| crystal | space group | system | functional | remark | result |
|---|---|---|---|---|---|
| C2 Hf3 N3 Zr2 | I4mm, tetragonal | (110) face, 4.6 Å thick layer | SOGGA | - | calculated bandgap 0.00 eV |
| Au4 Ca1 Pd2 | I4/mmm, tetragonal | Cd dopant on an Au site, site fraction 1/16 | hybrid DFT (HSE06) | - | N(E) within ~0.4 eV of EF 0.239 states/eV per atom |
| Mo3 Ta2 | I4/mmm, tetragonal | vanadium dopant on a Mo site (14-fold site), site fraction 1/15 | MACE-MPA-0 (machine-learned potential) | - | substitutional energy 0.08 eV |
| chalcopyrite cadmium tin diphosphide | - | Mn dopant on a Cd site, site fraction 1/8 | DFT (r2SCAN) | - | M_tot per cell 5 μ_B; largest local magnetic moment (spin contribution) 4.246 μ_B |
| Ba1 Ir1 P1 | P213, cubic | Sb dopant on a P site, site fraction 1/16 | DFT (LDA) | - | N(E) within ~0.4 eV of EF 0.306 states/eV per atom |
| Ru4Ir5Co3 | P3m1 | - | DFT (r2SCAN) | - | largest local magnetic moment (spin contribution) 1.961 μ_B |
| Pd1 V1 | - | thin (001)-oriented layer, with a thickness of about 12 Å | hybrid DFT (HSE06) | - | calculated bandgap 0.00 eV |
| Ba2CPNBr2 | Cm | - | DFT (r2SCAN) | - | K0 29 GPa |
| Hg4 Se4 Te1 Zn1 | Imm2, orthorhombic | (010) face, 8.7 Å thick layer | DFT (r2SCAN) | - | surface formation energy 0.20 J/m2 |
| Ca4Bi2Sb | I-42d | Cd substituting for Bi, 1 in 8 | DFT (r2SCAN) | - | a-axis lattice constant 9.590 angstrom; unit-cell edge length c 9.652 angstrom; doped-site bond distance d_avg, averaged over the 8 nearest neighbours 3.533 angstrom; change in average atomic volume 0.699 % |
| Ge4 Hf1 Sc1 | Amm2, orthorhombic | (010) face, 11.4 Å thick layer | DFT (r2SCAN) | - | N(E) within ~0.2 eV of EF 0.465 states/eV per atom |
| Hf1 Ni11 P1 | C2/m, monoclinic | neutral vacancy on the Ni sublattice (next to 8 Ni and 2 P), pure-element reservoirs, 26-atom supercell | DFT (r2SCAN) | - | defect formation energy 0.68 eV |
| Ba1 Ca4 Te5 | C2/m, monoclinic | (100) face, 13.1 Å thick layer | hybrid DFT (HSE06) | - | calculated bandgap 2.02 eV |
| Te4 V1 Zr2 | C2/m, monoclinic | (110) face, 11.2 Å thick layer | DFT-PBEsol | - | magnetic moment 0.38 μB per atom |
| Co2 Ir2 Ru1 | - | thin (0001)-oriented layer, ~10 Å thick, indexed on the ordered crystal's axes, outermost Ir replaced by Ag | optB86b-vdW | - | magnetic moment 0.46 μB per atom |
| Sn1 Y2 Zn1 | P21/m, monoclinic | (100) face, 11.2 Å thick layer | SOGGA | - | N(E) within ~0.2 eV of EF 1.147 states/eV per atom |
| Ca2YAu3 | Cmmm | - | hybrid DFT (HSE06) | - | N(E) within ~0.4 eV of EF 0.515 states/eV per atom |
| Pt1 S8 Se2 Sn4 | Cm, monoclinic | P dopant on a Se site (site 2 of 2), site fraction 1/4 | TASK | - | M_tot per cell 1 μ_B; largest local magnetic moment (spin contribution) 0.314 μ_B |
| Ge3 Lu3 Ru2 | Cmcm, orthorhombic | (010) face, 10.5 Å thick layer | hybrid DFT (HSE06) | - | N(E) within ~0.2 eV of EF 0.345 states/eV per atom |
| Al1 Co1 Cu2 | C2/m, monoclinic | (010) face, 4.0 Å thick layer | hybrid DFT (HSE06) | doubtful | N(E) within ~0.2 eV of EF 0.331 states/eV per atom |
| Al2 C2 Hf3 Nb1 | P3m1, trigonal | neutral vacancy on the Hf sublattice (site 3 of 3), 32-site supercell | DFT-PBEsol | - | N(E) within ~0.4 eV of EF 0.517 states/eV per atom |
| CuTiGe | P63mc | (11-20) surface, 4.1 Å film | DFT (r2SCAN) | - | calculated bandgap 0.00 eV |
| F5 Rb2 Ti1 | Immm, orthorhombic | (010) face, 15.8 Å thick layer | DFT (r2SCAN) | - | magnetic moment 0.12 μB per atom |
| C3 Hf1 Mo1 Ta2 | R3m, rhombohedral | - | SevenNet-l3i5 (machine-learned potential) | - | V/N 12.7 Å^3/atom |